a free pair of neutral silver and bismuth atoms (lowest-energy electronic solution found, vs. two non-interacting atoms) was studied in scalar-relativistic Hartree-Fock (remark: not checked against measurements; lacks spin-orbit coupling, which matters here), where its interatomic potential at 1.2 Å equals 147.5 eV, its interatomic potential at 1.3 Å equals 96.03 eV, its interatomic potential at 1.4 Å equals 62.93 eV, its interatomic potential at 1.5 Å equals 41.42 eV, its interatomic potential at 1.6 Å equals 27.22 eV and its interatomic potential at 1.8 Å equals 11.74 eV. Within r²SCAN, an O atom (bonded to 2 Ga and 1 Zn; 3.36 Å from the defect) at an O vacancy (charge 0; the missing O was bonded to 1 In and 1 Ga; nearest metals Ga at 1.6 Å, In at 1.7 Å, Ga at 2.8 Å, Zn at 3.0 Å and Ga at 3.7 Å) in amorphous In-Ga-Zn oxide (In:Ga:Zn = 1:4:1) (remark: such values missed their lab check; a learned potential made the glass) is found to have a C_Q(¹⁷O) of 5.93 MHz and an EFG asymmetry parameter η of 0.18. Within GGA-PBEsol, a Sn adatom on Ag(111) (remark: the same calculation in r2SCAN+rVV10 missed its lab check on metal adatoms) is found to have an atomic adsorption energy with respect to the isolated atom (negative means binding) of -3.188 eV. CH3* dissociation to CH2* + H* on Si-terminated PtSi(011) (cell axes ordered b < a < c) was studied in harmonic transition-state theory on RPBE//rev-vdW-DF2, where its log₁₀ of the forward rate constant k_f (s⁻¹) at 200 °C equals -8.6, its log₁₀ of the forward rate constant k_f (s⁻¹) at 300 °C equals -4.9, its log₁₀ of the forward rate constant k_f (s⁻¹) at 400 °C equals -2.3 and its log10 of the site-normalized backward rate constant in s⁻¹ at unit coverages, 300 °C equals 3.8.